Calculated properties

crystal; symmetry; theory; result
triclinic VOIBr2; P-1, No. 2; r²SCAN+rVV10; "E_hull 108 meV per atom; cohesive energy E_c 3.65 eV/atom; calculated density 4.58 g/cm³; energy of formation including the spin-orbit interaction -1.206 eV/atom"
monoclinic V3GaAl; C2/m, No. 12; DFT-r2SCAN; E_hull 53 meV per atom
cubic La3Pt3Bi4; I-43d, No. 220; r²SCAN+rVV10; E_hull 9 meV per atom
monoclinic MgCoMn3O8; Cm, No. 8; r²SCAN+U; "E_hull 70 meV per atom; calculated density 4.44 g/cm³"
rhombohedral BaY2Rh9; R-3m, No. 166; DFT-r2SCAN; E_hull 27 meV per atom
FeAl2Si2; C2/m; DFT-r2SCAN; "E_hull 57 meV per atom; electronic DOS g(E_F) 0.26 per eV per atom; γ_band 3.05 mJ/(mol K²); calculated density 3.96 g/cm³"
orthorhombic Sm3NS3; Pnma, No. 62; DFT-r2SCAN; E_hull 0.0 meV per atom
tetragonal HfAuGa2; P4/mmm, No. 123; DFT-r2SCAN; E_hull 19 meV per atom
K4Cu3PdF12; P42/mmc; r²SCAN+U; "E_hull 15 meV per atom; calculated density 4.10 g/cm³"
monoclinic La6CP2; P2_1/c, No. 14; r²SCAN+rVV10; "E_hull 38 meV per atom; cohesive energy E_c 5.31 eV/atom; electronic DOS g(E_F) 0.56 per eV per atom; γ_band 11.88 mJ/(mol K²); calculated density 5.99 g/cm³"
tetragonal CuAlOTe; P4/nmm, No. 129; DFT-r2SCAN; "E_hull 461 meV per atom; cohesive energy E_c 4.23 eV/atom; electronic DOS g(E_F) 0.23 per eV per atom; γ_band 2.20 mJ/(mol K²); calculated density 6.12 g/cm³; energy of formation including the spin-orbit interaction -1.074 eV/atom"
Cs3Ca2Cl6; I4/mmm; r²SCAN+rVV10; "E_hull 53 meV per atom; cohesive energy E_c 3.75 eV/atom; calculated density 3.00 g/cm³"